Compound & Space group & Case & Theory & Remark & Energy relative to the CuPt type structure [meV/atom] \\
\hline
AuAg & P-6m2 & - & DFT-r2SCAN & doubtful: it includes the strain energy of another functional's geometry & 2.76 \\
L10 NiFe & P4/mmm & started as P4/mmm & PET-OMat-S (machine-learned potential) & - & -56.36 \\
CsCl-type TiCu & - & started as CsCl type & DFT-PBEsol & doubtful: it includes the strain energy of another functional's geometry & -143.8 \\
RuRh & Pm-3m & - & DFT (LDA) & doubtful: it includes the strain energy of another functional's geometry & 525.4 \\
NiCu & P-6m2 & - & MACE-MPA-0 (machine-learned potential) & - & 10.63 \\
CoFe & Cmmm & - & PET-OMat-S (machine-learned potential) & - & -73.19 \\